At the DFT-r2SCAN level, Ti2V4Pd3 (space group Fmm2) (+1.5% shear strain between [010] and [001]) shows a mean nearest-neighbor separation of 2.567 Å, a shortest V–neighbor distance in the first coordination shell of 2.488 Å and a maximum first-shell bond length around vanadium of 3.126 Å. According to DFT-r2SCAN, Nb6Sn2As (space group P-62m) (on the lattice of Hf6Sn2As) has a mean nearest-neighbor separation of 2.746 Å and a mean first-shell distance at the Nb site of 3.103 Å. At the DFT-r2SCAN level, lithium metagermanate (Li2GeO3) (space group Cmc21) (on the lattice of Li2SiO3) shows a mean nearest-neighbor separation of 1.772 Å and an average nearest-neighbor distance at the 4-coordinate Ge site of 1.757 Å. At the DFT-r2SCAN level, Sc5SiTe4 (space group I4/m) (+4.5% biaxial strain in the (001) plane, other dimensions held) shows a mean nearest-neighbor separation of 2.769 Å, a shortest Sc–neighbor distance in the first coordination shell of 2.623 Å and a maximum first-shell bond length around scandium of 3.483 Å. According to DFT-PBEsol, Fe3Cu4 (space group R3) (+4.5% biaxial strain in the (10-10) plane, other dimensions held) has a mean nearest-neighbor separation of 2.484 Å, a shortest Cu–neighbor distance in the first coordination shell of 2.502 Å and a maximum first-shell bond length around copper of 2.651 Å. According to HSE06+D3, C8O4Te2 (space group Pnnm) (+3% biaxial strain in the (001) plane, other dimensions held) has a mean nearest-neighbor separation of 1.378 Å, a shortest C–neighbor distance in the first coordination shell of 1.204 Å and a maximum first-shell bond length around carbon of 1.491 Å. According to DFT-r2SCAN, Co2NiCu2Al5 (space group Cm) (on the lattice of Ru2NiCu2Al5) has a mean nearest-neighbor separation of 2.465 Å and a mean first-shell distance at the Co site of 2.577 Å. According to DFT-r2SCAN, In3GaTe2S2 (space group F222) (at 6 GPa) has a mean nearest-neighbor separation of 2.737 Å.